When Rb2OsBr4Cl2 (space group C2/m) is calculated with r2SCAN+rVV10, the quadrupole coupling size (Os) is 479 MHz and the highest NQR line (Os) is 241 MHz. We ran DFT-r2SCAN on SrAu2InAl (space group I-4m2) and found that its quadrupole coupling size (Au) is 91.4 MHz and its highest NQR line (Au) is 45.7 MHz. We ran DFT-r2SCAN on Ni2Au2Zn3 (space group C2/m) and found that its quadrupole coupling size (Au) is 115 MHz and its highest NQR line (Au) is 57.6 MHz. When CuAuSe3 (space group Pnma) is calculated with DFT-r2SCAN, the quadrupole coupling size (Au) is 204 MHz and the highest NQR line (Au) is 112 MHz. We ran DFT-r2SCAN on TiFeNiIr (space group Pmmm) and found that its quadrupole coupling size (Ir) is 263 MHz and its highest NQR line (Ir) is 132 MHz. When Ca2Cu4AuAs3 (space group P-4m2) is calculated with DFT-r2SCAN, the quadrupole coupling size (Au) is 141 MHz and the highest NQR line (Au) is 70.5 MHz. We ran DFT-r2SCAN on HfIrPtCu (space group Pmmm) and found that its quadrupole coupling size (Ir) is 372 MHz, its highest NQR line (Ir) is 201 MHz, its field gradient Vzz (Pt) is 23.0 ×10²¹ V/m² and its field gradient's asymmetry (Pt) is 0.01. When KAuI6 (space group P-1) is calculated with r2SCAN+rVV10, the quadrupole coupling size (Au) is 177 MHz and the highest NQR line (Au) is 91.7 MHz. We ran DFT-r2SCAN on HfAuIn2 (space group P4/mmm) and found that its quadrupole coupling size (Au) is 238 MHz and its highest NQR line (Au) is 119 MHz. We ran DFT-r2SCAN on CaAuSi (space group C2/m) and found that its quadrupole coupling size (Au) is 307 MHz and its highest NQR line (Au) is 155 MHz. When CaOsBr6 (space group C2/m) is calculated with r2SCAN+rVV10, the quadrupole coupling size (Os) is 758 MHz and the highest NQR line (Os) is 379 MHz. We ran DFT-r2SCAN on Hf4IrSi (space group P4/mcc) and found that its quadrupole coupling size (Ir) is 575 MHz and its highest NQR line (Ir) is 287 MHz. When La2HfPt4Ge3 (space group P-4m2) is calculated with DFT-r2SCAN, the quadrupole coupling size (Hf) is 1064 MHz and the highest NQR line (Hf) is 228 MHz. When Fe3Co4Ir (space group P4/mmm) is calculated with DFT-r2SCAN, the quadrupole coupling size (Ir) is 39.3 MHz and the highest NQR line (Ir) is 19.7 MHz. When BiAuO3 (space group Pbcm) is calculated with DFT-r2SCAN, the quadrupole coupling size (Au) is 259 MHz and the highest NQR line (Au) is 130 MHz. When La2Au3Zn6 (space group P-62m) is calculated with DFT-r2SCAN, the quadrupole coupling size (Au) is 388 MHz and the highest NQR line (Au) is 194 MHz. We ran r2SCAN+rVV10 on SrAuSbSe3 (space group P21/m) and found that its quadrupole coupling size (Au) is 400 MHz and its highest NQR line (Au) is 203 MHz. When La3AuSnS7 (space group P63) is calculated with DFT-r2SCAN, the quadrupole coupling size (Au) is 512 MHz and the highest NQR line (Au) is 256 MHz. We ran DFT-r2SCAN on LaY6Al2 (space group C2/m) and found that its quadrupole coupling size (Al) is 0.942 MHz and its highest NQR line (Al) is 0.271 MHz. We ran r2SCAN+rVV10 on Ba2RuIrGe2 (space group P-4m2) and found that its quadrupole coupling size (Ru) is 36.8 MHz, its highest NQR line (Ru) is 11.0 MHz, its field gradient Vzz (Ir) is 16.3 ×10²¹ V/m², its field gradient's asymmetry (Ir) is 0.00, its quadrupole coupling size (Ir) is 321 MHz and its highest NQR line (Ir) is 161 MHz. We ran r2SCAN+rVV10 on RuIrTe6 (space group P-1) and found that its quadrupole coupling size (Ir) is 78.6 MHz and its highest NQR line (Ir) is 43.2 MHz. When BaAuZnGa2 (space group I-4m2) is calculated with DFT-r2SCAN, the quadrupole coupling size (Au) is 112 MHz and the highest NQR line (Au) is 55.9 MHz. When SrAuGa (space group P-6m2) is calculated with DFT-r2SCAN, the quadrupole coupling size (Au) is 502 MHz and the highest NQR line (Au) is 251 MHz. We ran DFT-r2SCAN on Ca2NiIr3 (space group R-3m) and found that its quadrupole coupling size (Ni) is 0.314 MHz, its highest NQR line (Ni) is 0.157 MHz, its field gradient Vzz (Ir) is -18.7 ×10²¹ V/m², its field gradient's asymmetry (Ir) is 0.60, its quadrupole coupling size (Ir) is 369 MHz and its highest NQR line (Ir) is 195 MHz.